## triclinic C7H16ClN3SSn (space group P-1, triclinic)
r²SCAN+rVV10 results
Cl 3p orbital occupancy per atom: 5.6
VBM-referenced center of mass of the occupied Cl 3p partial DOS: -1.88 eV

## Ca3Au4Al4 (space group Immm)
DFT (r2SCAN) results
Au 5d orbital occupancy per atom: 9.7
mean energy of the filled gold 5d states measured from the Fermi level: -5.38 eV
Al 3p orbital occupancy per atom: 2.6
mean energy of the filled aluminum 3p states measured from the Fermi level: -3.15 eV

## rhombohedral ZnAlF6 (space group R-3, rhombohedral)
DFT (r2SCAN) results
Zn 3d orbital occupancy per atom: 9.7
mean energy of the filled zinc 3d states measured from the Fermi level: -3.90 eV
Al 3p orbital occupancy per atom: 0.4
mean energy of the filled aluminum 3p states measured from the Fermi level: -3.27 eV
F 2p orbital occupancy per atom: 5.6
mean energy of the filled fluorine 2p states measured from the Fermi level: -2.04 eV

## rhombohedral Pt2Te2Se (space group R-3m, rhombohedral)
r²SCAN+rVV10 results
Se 4p orbital occupancy per atom: 4.4
mean energy of the filled selenium 4p states measured from the Fermi level: -3.79 eV

## monoclinic Pd8Au2Al (space group C2/m, monoclinic)
DFT (r2SCAN) results
Pd 4d orbital occupancy per atom: 9.3
mean energy of the filled palladium 4d states measured from the Fermi level: -2.46 eV
Au 5d orbital occupancy per atom: 9.7
mean energy of the filled gold 5d states measured from the Fermi level: -4.04 eV
Al 3p orbital occupancy per atom: 1.9
mean energy of the filled aluminum 3p states measured from the Fermi level: -3.85 eV

## monoclinic Tl2GeCl2F4 (space group C2/m, monoclinic)
r²SCAN+rVV10 results
Ge 4p orbital occupancy per atom: 0.9
VBM-referenced center of mass of the occupied Ge 4p partial DOS: -5.13 eV
Cl 3p orbital occupancy per atom: 5.3
VBM-referenced center of mass of the occupied Cl 3p partial DOS: -1.98 eV
F 2p orbital occupancy per atom: 5.6
VBM-referenced center of mass of the occupied F 2p partial DOS: -3.53 eV

## monoclinic MgFeSnF6 (space group C2, monoclinic)
r²SCAN+U results
Fe 3d orbital occupancy per atom: 6.1
VBM-referenced center of mass of the occupied Fe 3d partial DOS: -3.27 eV
Sn 5s orbital occupancy per atom: 1.9
VBM-referenced center of mass of the occupied Sn 5s partial DOS: -4.16 eV
Sn 5p orbital occupancy per atom: 0.7
VBM-referenced center of mass of the occupied Sn 5p partial DOS: -5.78 eV

## triclinic LiLa2CrO6 (space group P-1, triclinic)
r²SCAN+U results
La 5d orbital occupancy per atom: 1.1
VBM-referenced center of mass of the occupied La 5d partial DOS: -3.19 eV
La 4f orbital occupancy per atom: 0.2
VBM-referenced center of mass of the occupied La 4f partial DOS: -2.25 eV
Cr 3d orbital occupancy per atom: 3.9
VBM-referenced center of mass of the occupied Cr 3d partial DOS: -4.84 eV

## tetragonal Ba2AgZn4Si3 (space group P-4m2, tetragonal)
DFT (r2SCAN) results
Ba 5p orbital occupancy per atom: 6.0
mean energy of the filled barium 5p states measured from the Fermi level: -13.54 eV
Ag 4d orbital occupancy per atom: 9.9
mean energy of the filled silver 4d states measured from the Fermi level: -5.36 eV
Zn 3d orbital occupancy per atom: 10
mean energy of the filled zinc 3d states measured from the Fermi level: -7.63 eV

## rhombohedral BaMn(SeO4)2 (space group R-3, rhombohedral)
r²SCAN+U results
O 2p orbital occupancy per atom: 4.9
VBM-referenced center of mass of the occupied O 2p partial DOS: -3.47 eV

## monoclinic CrFe2GaN (space group C2/m, monoclinic)
DFT (r2SCAN) results
Cr 3d orbital occupancy per atom: 5.0
mean energy of the filled chromium 3d states measured from the Fermi level: -2.18 eV
Fe 3d orbital occupancy per atom: 6.6
mean energy of the filled iron 3d states measured from the Fermi level: -3.03 eV
Ga 4s orbital occupancy per atom: 1.3
mean energy of the filled gallium 4s states measured from the Fermi level: -7.53 eV

## orthorhombic Sr4RuNbO8 (space group Cmmm, orthorhombic)
DFT (r2SCAN) results
Ru 4d orbital occupancy per atom: 6.2
VBM-referenced center of mass of the occupied Ru 4d partial DOS: -3.13 eV
Nb 4d orbital occupancy per atom: 2.7
VBM-referenced center of mass of the occupied Nb 4d partial DOS: -6.14 eV
O 2p orbital occupancy per atom: 5.1
VBM-referenced center of mass of the occupied O 2p partial DOS: -4.48 eV

## Sr2Ir4Sn3Bi (space group P-4m2)
DFT (r2SCAN) results
Ir 5d orbital occupancy per atom: 8.3
mean energy of the filled iridium 5d states measured from the Fermi level: -2.53 eV
Sn 5s orbital occupancy per atom: 1.5
mean energy of the filled tin 5s states measured from the Fermi level: -8.04 eV
Sn 5p orbital occupancy per atom: 2.8
mean energy of the filled tin 5p states measured from the Fermi level: -3.50 eV

## rhombohedral Y2Mn3Al (space group R-3m, rhombohedral)
DFT (r2SCAN) results
Y 4d orbital occupancy per atom: 2.3
mean energy of the filled yttrium 4d states measured from the Fermi level: -1.59 eV
Mn 3d orbital occupancy per atom: 5.5
mean energy of the filled manganese 3d states measured from the Fermi level: -3.28 eV
Al 3p orbital occupancy per atom: 2.8
mean energy of the filled aluminum 3p states measured from the Fermi level: -2.39 eV

## KSbH2Br8 (space group P-1)
r²SCAN+rVV10 results
K 3p orbital occupancy per atom: 6.0
VBM-referenced center of mass of the occupied K 3p partial DOS: -12.15 eV
Sb 5s orbital occupancy per atom: 1.4
VBM-referenced center of mass of the occupied Sb 5s partial DOS: -9.75 eV
Sb 5p orbital occupancy per atom: 2.4
H 1s orbital occupancy per atom: 0.5

## monoclinic Ta2NbSe6 (space group C2/m, monoclinic)
r²SCAN+rVV10 results
Ta 5d orbital occupancy per atom: 3.8
Nb 4d orbital occupancy per atom: 4.2
mean energy of the filled niobium 4d states measured from the Fermi level: -2.90 eV
Se 4p orbital occupancy per atom: 4.3
mean energy of the filled selenium 4p states measured from the Fermi level: -3.39 eV

## orthorhombic ScCu2Si (space group Cmcm, orthorhombic)
DFT (r2SCAN) results
Sc 3d orbital occupancy per atom: 2.0
mean energy of the filled scandium 3d states measured from the Fermi level: -2.04 eV
Cu 3d orbital occupancy per atom: 9.7
mean energy of the filled copper 3d states measured from the Fermi level: -3.45 eV
Si 3p orbital occupancy per atom: 3.5
mean energy of the filled silicon 3p states measured from the Fermi level: -3.37 eV

## tetragonal La2Ir4CuGa3 (space group P-4m2, tetragonal)
DFT (r2SCAN) results
La 5d orbital occupancy per atom: 2.0
mean energy of the filled lanthanum 5d states measured from the Fermi level: -2.87 eV
La 4f orbital occupancy per atom: 0.2
mean energy of the filled lanthanum 4f states measured from the Fermi level: -1.88 eV
Ir 5d orbital occupancy per atom: 8.1
mean energy of the filled iridium 5d states measured from the Fermi level: -2.42 eV

## trigonal BaHgPaCl6 (space group P-31c, trigonal)
r²SCAN+rVV10 results
Ba 5p orbital occupancy per atom: 6.0
VBM-referenced center of mass of the occupied Ba 5p partial DOS: -13.61 eV
Hg 5d orbital occupancy per atom: 10
VBM-referenced center of mass of the occupied Hg 5d partial DOS: -4.90 eV
Pa 6d orbital occupancy per atom: 2.1
Pa 5f orbital occupancy per atom: 1.8

## LiTlPbO4 (space group Imma)
DFT (r2SCAN) results
Tl 6s orbital occupancy per atom: 0.8
VBM-referenced center of mass of the occupied Tl 6s partial DOS: -4.96 eV
Tl 6p orbital occupancy per atom: 0.7
VBM-referenced center of mass of the occupied Tl 6p partial DOS: -2.58 eV
Pb 6s orbital occupancy per atom: 0.9
VBM-referenced center of mass of the occupied Pb 6s partial DOS: -6.61 eV

## triclinic V2MoSiO6 (space group P1, triclinic)
r²SCAN+U results
V 3d orbital occupancy per atom: 3.3
VBM-referenced center of mass of the occupied V 3d partial DOS: -2.17 eV
Mo 4d orbital occupancy per atom: 4.2
VBM-referenced center of mass of the occupied Mo 4d partial DOS: -4.00 eV
Si 3p orbital occupancy per atom: 0.8
VBM-referenced center of mass of the occupied Si 3p partial DOS: -7.71 eV

## monoclinic ZrPdSi (space group P21/m, monoclinic)
DFT (r2SCAN) results
Zr 4d orbital occupancy per atom: 3.1
mean energy of the filled zirconium 4d states measured from the Fermi level: -2.59 eV
Pd 4d orbital occupancy per atom: 9.2
mean energy of the filled palladium 4d states measured from the Fermi level: -4.16 eV
Si 3p orbital occupancy per atom: 3.1
mean energy of the filled silicon 3p states measured from the Fermi level: -3.47 eV

## monoclinic Gd2Cl5 (space group P21/m, monoclinic)
r²SCAN+rVV10 results
Gd 5d orbital occupancy per atom: 1.6
VBM-referenced center of mass of the occupied Gd 5d partial DOS: -4.48 eV
Gd 4f orbital occupancy per atom: 7.0
VBM-referenced center of mass of the occupied Gd 4f partial DOS: -6.39 eV
Cl 3p orbital occupancy per atom: 5.4
VBM-referenced center of mass of the occupied Cl 3p partial DOS: -5.07 eV

## tetragonal HfZr2NbO (space group P4/mmm, tetragonal)
DFT (r2SCAN) results
Hf 5d orbital occupancy per atom: 2.8
mean energy of the filled hafnium 5d states measured from the Fermi level: -2.16 eV
Zr 4d orbital occupancy per atom: 2.9
mean energy of the filled zirconium 4d states measured from the Fermi level: -1.96 eV
Nb 4d orbital occupancy per atom: 4.3
mean energy of the filled niobium 4d states measured from the Fermi level: -1.54 eV